Compound & Space group & Method & net magnetization [μB per atom] \\
\hline
HfScN$_2$ & No. 166 & DFT (r2SCAN) & 0.0 \\
AgMoO$_6$P & No. 5 & DFT (r2SCAN) & 0.0 \\
GaMo$_2$Nb & No. 131 & DFT (r2SCAN) & 0.0 \\
PdKRbP$_2$ & No. 63 & r²SCAN+rVV10 & 0.0 \\
TaNaXe$_2$Cl$_6$ & No. 225 & r²SCAN+rVV10 & 0.0 \\
KMo2ReTe3 & P21/m & r²SCAN+rVV10 & 0.0 \\
Pb3CdO4 & P63/m & DFT (r2SCAN) & 0.0 \\
Mg$_2$BaSb$_2$ & No. 139 & r²SCAN+rVV10 & 0.0 \\
rubidium copper zirconium telluride (RbCuZrTe3) & Cmc21 & hybrid DFT (HSE06) & 0.0 \\
ZrGeTe$_4$ & No. 36 & rev-vdW-DF2 & 0.0 \\
RbVF6 & R-3 & r²SCAN+rVV10 & 0.0 \\
AuCa$_2$N & No. 63 & DFT (r2SCAN) & 0.0 \\